Computed values

Substitutional As on the Si site adjacent to substitutional Hf on the Si site in quartz (silica) in P3_221 (charge +1, atom: As with 4 O at 1.67 to 1.68 Å, part of the defect) was studied in PBEsol ΔSCF on r2SCAN geometries (remark: such values missed their lab check), where its core-level As 3d binding-energy shift (relative to As on Si's site at charge +1) equals -0.31 eV. Within r2SCAN-D4//ωB97X-D3(BJ), the homogeneous gas-phase protolytic reaction between Co(CH2CHCH2)(CO)3 and CH3OH producing Co(CH3O)(CO)3 and CH3CHCH2 (remark: the same calculation in ωB97M-V missed its lab check on activation energies) is found to have an activation enthalpy at 298 K (from separated reactants, singlet path) of 82.5 kJ/mol. O2/Mo3Si(110) (Si-terminated) was studied in r2SCAN+rVV10//rev-vdW-DF2 (remark: the same calculation in rev-vdW-DF2 missed its lab check), where its adsorption energy (negative if bound) equals -2.35 eV and its formation energy (against H2O(g) and H2(g)) equals 2.62 eV. An In atom (bonded to 5 O; 3.75 Å from the defect) at an O vacancy (charge +2; the missing O was bonded to 1 In, 1 Ga and 2 Zn; nearest metals Zn at 2.3 Å, Zn at 2.3 Å, Ga at 2.9 Å, Ga at 3.2 Å and In at 3.7 Å) in amorphous In-Ga-Zn-O (In:Ga:Zn = 4:2:3) was studied in DFT-r2SCAN (remark: such values missed their lab check, which had only other elements; a learned potential made the glass; includes a lasting rearrangement of the glass; the sign means little, as η is near 1), where its quadrupole coupling C_Q of ¹¹⁵In equals 144 MHz and its field-gradient asymmetry η equals 0.98. Within B2GP-PLYP-D3(BJ)//ωB97X-D3(BJ), the gas-phase dissociative electron attachment e⁻ + SiH(OMe) → SiH + OCH3⁻ (remark: not checked against measurements) is found to have a thermochemical threshold energy at 0 K of 3.13 eV. Within PBE0-D3(BJ)//ωB97X-D3(BJ), the gas-phase dissociative electron attachment e⁻ + Zn(MeCp)2 → Zn(MeCp) + MeCp⁻ (remark: not checked against measurements) is found to have a thermochemical threshold energy at 0 K of 0.88 eV. Substitutional Si on the Zr site in baddeleyite (zirconia) (charge +1, spin 1/2, about C1 symmetry, nucleus: O with 3 Zr at 2.07 to 2.18 Å and 1 O at 2.38 Å, 2.38 Å from the atom with the most spin) was studied in DFT-HSE06, where its principal ¹⁷O hyperfine value (smallest in size) equals -6.82 MHz, its principal ¹⁷O hyperfine value (middle in size) equals -7.51 MHz, its principal ¹⁷O hyperfine value (largest in size) equals -86.7 MHz and its core-polarization part of the isotropic ¹⁷O hyperfine coupling equals 22.5 MHz. Within DFT (LDA), Ce-doped monoclinic HfO2 (P21/c) with 6.25% of cation sites substituted (Hf30Ce2O64 SQS supercell, one configuration, matched to the polar phase's (111) plane at -1% biaxial strain, own lowest-energy orientation) (remark: not checked against measurements; the monoclinic phase is strongly distorted) is found to have a calculated band gap (counting any defect levels) of 2.30 eV.